Within ωB97M-V//ωB97X-D3(BJ), gaseous Rh(Me-amd)(C2H4)⁻ (anion of: (N,N'-dimethylacetamidinato)(ethylene)rhodium) is found to have a ground-state spin multiplicity of 2.

Within optB88-vdW//rev-vdW-DF2, CH4 adsorbed on the Al/Co-terminated CoAl(110) surface (remark: the same calculation in rev-vdW-DF2 missed its lab check on binding energies) is found to have a harmonic free energy of adsorption at 10 Pa (200 °C) of 0.65 eV, a harmonic free energy of adsorption at 10 Pa (300 °C) of 0.80 eV and a harmonic free energy of adsorption at 10 Pa (400 °C) of 0.95 eV.